Simulation summary

compound, symmetry, case, functional, ΔHf [eV/atom]
Nb5Si2, C2/m, -, r2SCAN, -0.51
FeRhAl2, Fm-3m, no spin, r2SCAN, -0.63
In3C2, #47, -, r2SCAN, 0.22
InSnBSe5, P3, -, r2SCAN+rVV10, -0.39
Ni3AgAs3, #11, -, r2SCAN+rVV10, -0.23
ZnScO2, #14, -, r2SCAN, -2.74
PtAu2O5, #11, -, r2SCAN+rVV10, -0.28
CaMg3Hg2Bi4, #10, -, r2SCAN+rVV10, -0.28